When the (001) surface of tetragonal Rh3Nb2Li2 (#139) is calculated with r2SCAN+rVV10, the WF is 2.99 eV.

We ran PBE on Pt on 2-plane MgSe on InP(110) and found that its electron barrier height is 1.18 eV, its log10 of the midgap density of states is 13.27 per eV and cm² and its work of separation (WoS) is 1.04 J/m^2.

We ran r²SCAN on Ra3AuH5 (P63/mmc) and found that its magnetic moment per atom is 0.00 μB per atom.

When orthorhombic zirconium digermanide (#63) is calculated with BEEF-vdW, the density ρ is 7.03 g/cm³ and the DOS at EF is 0.25 per eV per atom.

We ran r2SCAN+U on ilmenite-type MnZnO3 and found that its cell volume per atom is 9.8 Å³/atom.

When hexagonal ScCsO2 (#194) is calculated with r2SCAN+rVV10, the heat of formation is -2.89 eV/atom.

When ZrO2: monoclinic ZrO2 with 3 C and 1 H added, and 2 O removed, in charge state +1, structure 01695b is calculated with PBEsol, the energy relative to the starting structure is -4.69 eV.

When Al2O3: α-Al2O3 with 1 Hf, 2 O and 1 H added, and 1 Al removed, in charge state +2, structure f24704 is calculated with PBEsol, the energy relative to the starting structure is 1.03 eV.

We ran GGA-PBE on the (110) surface of orthorhombic In5Lu3 (#63) and found that its surface energy σ is 0.83 J/m^2.

We ran r²SCAN on the (0001) surface of rhombohedral Ga7ZnTe8 (#160) and found that its surface energy σ is 0.05 J/m^2.

We ran r2SCAN+rVV10 on monoclinic ordered BSe0.5S0.5 (#10) and found that its cell volume per atom is 15.0 Å³/atom.

When tetragonal Co2CeGe2 (#139) is calculated with r²SCAN, the theoretical band gap is 0.00 eV.

When Heusler AlVCo2 is calculated with r²SCAN, the density ρ is 6.95 g/cm³, the decomposition energy (negative if stable) is -81 meV/atom, the atomisation energy per atom is 4.87 eV/atom and the DOS at EF is 0.28 per eV per atom.

When trigonal ThLa2C2 (#164) is calculated with r2SCAN+rVV10, the density ρ is 7.22 g/cm³, the decomposition energy (negative if stable) is -18 meV/atom, the atomisation energy per atom is 6.37 eV/atom and the DOS at EF is 0.55 per eV per atom.

When cubic AlV3H (#221) is calculated with r2SCAN+rVV10, the magnetic moment per atom is 0.00 μB per atom.

We ran HSE06 defect energies with charge correction on the 3C polytype of SiC containing 10^16.5 Al dopant atoms/cm³ after growth at 1200 °C with anion share 0.9 and found that its EA − EV is 0.0999 eV.